Computed values

According to PBEsol, MgLa2Zn (Fm-3m) has a formation energy of -0.15 eV per atom.
At the PET-MAD-S 1.6 (machine-learned potential) level, In5PSb4 (Imm2) shows a shear modulus (Hill average) of 21.77 GPa, a Young's modulus (Hill average) of 56.42 GPa, a Poisson's ratio (Hill average) of 0.296, a Vickers hardness (empirical estimate) of 3.287 GPa, a longitudinal speed of sound in a polycrystal of 3.692 km/s and a transverse speed of sound in a polycrystal of 1.987 km/s.
At the vdW-DF-C09 level, SnSi3 (P-3m1) (on the lattice of GeSi3) shows a density of states within about 0.2 eV of the Fermi level of 0.134 states/eV per atom.
At the r2SCAN level, MoGeP (P4/nmm) (remark: without LO-TO splitting) shows a highest zone-center phonon of 349 cm⁻¹.
According to PBEsol, NbWSiN (Pmm2) has a formation energy of -0.36 eV per atom.
According to r²SCAN+rVV10, Ti3Zr (Cmmm) has a density of states within about 0.2 eV of the Fermi level of 1.617 states/eV per atom and a mean Fermi velocity of 3.287 10⁵ m/s.
At the PBEsol level, NbRhSi (F-43m) (remark: doubtful) shows a static dielectric constant of 31.3.
At the rVV10 level, GeBi2Se4 (R-3m) shows an elastic constant C13 of 25.85 GPa, an elastic constant C33 of 50.47 GPa, an elastic constant C44 of 26.62 GPa and a Poisson's ratio (Hill average) of 0.248.
According to optB86b-vdW, Mg4PtAgGe2 (P-6m2) (remark: doubtful: it includes the strain energy of another functional's geometry) has a formation energy of -0.28 eV per atom.
At the HSE06+D3(BJ) level, Zn2SiGeSe6 (R3) (+1.5% uniaxial strain along [0001], other dimensions held) shows a calculated band gap of 1.02 eV.
According to N12, ZnAg2La (R-3m) has a formation energy of -0.20 eV per atom.
At the PBEsol level, Ti4C2SbAs (P-6m2) shows a formation energy of -0.89 eV per atom.
According to r²SCAN+D3(BJ)-ATM, gallium sesquiselenide (I4_1md) (+1.2% biaxial strain in the (001) plane) has a calculated smallest direct gap of 2.261 eV. In the lab, unstrained Ga2Se3 (α, sphalerite, F-43m) shows a smallest direct gap of 2.1 eV.
At the PBEsol level, ZrPdIn5 (P4/mmm) (remark: without LO-TO splitting) shows a highest zone-center phonon of 186 cm⁻¹.
According to B1WC, Bi2MgS6 (C2/m) has a calculated band gap of 1.33 eV.
At the SevenNet-l3i5 (machine-learned potential) level, CoPt2Ni (P2/m) shows a volume of 13.6 Å³ per atom.